Simulation summary

formula	symmetry	case	theory	remark	V/N [Å³ per atom]
MnPb2	I4/mcm	-	rev-vdW-DF2	not the ground state	23
Cs2TeCl4I2	I4/mmm, No. 139	at 4.5 GPa	PET-OMat-S (machine-learned potential)	-	31
MoGe	Pm-3m, No. 221	-	MS2	-	15
GeSi3	P2/m	-1% biaxial strain in the (010) plane	PBEsol	-	20
Sc2S	P4/nmm, No. 129	-	vdW-DF2	-	21
Ba2NiSbO6	Fm-3m, No. 225	-	PET-OMAD-S (machine-learned potential)	-	13
Si3Sn	I4/mmm, No. 139	-	r2SCAN	-	18
LaYGa2Si2	P-3m1, No. 164	-	PET-OMat-S (machine-learned potential)	-	21
BaScCuS3	Cmcm, No. 63	-	PBEsol	-	20
Cd5PbSe4Te2	P3m1	-	PET-OMat-S (machine-learned potential)	-	34
Ti6PtSn2	P-62m, No. 189	-	MACE-MPA-0 (machine-learned potential)	-	18
Cd4Hg2S3TeSe2	Cm, No. 8	-	Stillinger-Weber (force field)	-	27
PbSi4C	Imm2, No. 44	-2.4% uniaxial strain along [010]	HISS	-	19
Al3TaO7	C222_1, No. 20	-	LDA	-	10
ZrSn3S8	R-3m	-	rVV10	-	24
Ca2AgSn	Fm-3m	-	OFR2	-	26